Computed values

compound & case & theory & remark & singlet–triplet splitting ΔE$_{ST}$ (singlet minus triplet, no ZPE) [eV] \\
\hline
gaseous V(OMe)3 & name: trimethoxovanadium & PBE0-D3(BJ)//ωB97X-D3(BJ) & the singlet is spin-contaminated, so the true gap may differ much & 0.32 \\
gaseous NO⁻ & triplet, anion of: nitric oxide & ωB97M-V//ωB97X-D3(BJ) & the singlet is spin-contaminated, so the true gap is probably about twice this & 0.43 \\
gaseous RhBr & name: rhodium monobromide & ωB97M-V//ωB97X-D3(BJ) & the singlet is spin-contaminated, so the true gap is probably about twice this & 0.28 \\
gaseous RhMeCl2 & name: dichloro(methyl)rhodium & r2SCAN-D4//ωB97X-D3(BJ) & a ground state's spin is unsure & 0.26 \\